DFT results

SrV₂O₄Se₂ [C2/m, monoclinic] by r²SCAN → magnetic moment 0.0 Bohr magnetons per atom
NbGe3 [P4/mmm] by r²SCAN → magnetic moment 0.0 Bohr magnetons per atom
Sc₂Re [R3̄m, rhombohedral] by r²SCAN (remark: the magnetic order is undecided) → magnetic moment 0.0 Bohr magnetons per atom
BiTiSiO₅ [P2₁2₁2₁, orthorhombic] by r2SCAN+U+rVV10 (remark: the magnetic order is undecided) → magnetic moment 0.1 Bohr magnetons per atom
Cu3PS4 [Pmn21] by r²SCAN → magnetic moment 0.0 Bohr magnetons per atom
YCu₃O₃ [P2/c, monoclinic] by HSE06 → magnetic moment 0.0 Bohr magnetons per atom
Nd2TiVO6 [P21/c] by r²SCAN (remark: 4f moments left out) → magnetic moment 0.0 Bohr magnetons per atom
MgNiAl₅ [P2/m, monoclinic] by r²SCAN → magnetic moment 0.0 Bohr magnetons per atom
Sr2NiGa5Si [Cmcm] by GGA-PBEsol → magnetic moment 0.0 Bohr magnetons per atom
Y₂RuO₆ [P2/c, monoclinic] by r2SCAN+rVV10 → magnetic moment 0.0 Bohr magnetons per atom
CuIn₂Si₂N₅ [Pbcn, orthorhombic] by r²SCAN → magnetic moment 0.0 Bohr magnetons per atom
MnFe [Pm3̄m, cubic] by r²SCAN → magnetic moment 0.0 Bohr magnetons per atom